Computed values

At the a mean-field microkinetic model on r2SCAN+rVV10//rev-vdW-DF2 (worse than guessing on published processes) level, thermal ALD of iridium on (111)-oriented iridium by sequential exposure to Ir(C2H4)2(acetylacetonate) and SiH4 (doses: 10 Pa for 2 s then 100 Pa for 10 s, with 5 s purges, acac: acetylacetonate) (remark: this model missed its lab check; the model has no sink for the precursor's carbon, so any that stays limits growth; unlimited, CVD-like growth from an endless supply of gas, with solid Si favoured) shows a net number of Ir atoms deposited per unit area per cycle at 400 °C of 0.48 atoms/nm².